NiV2O6 (nickel metavanadate) (space group #15)
functional: r2SCAN+U
remark: the magnetic order is undecided
net spin moment: 0.2 μB per atom

A15 V3Au (space group Pm-3n)
functional: r²SCAN
ρ: 9.97 g/cm3
energy relative to the most stable decomposition products: -27 meV atom⁻¹
atomization energy per atom: 4.48 eV atom⁻¹
density of states at the Fermi level: 1.23 per eV per atom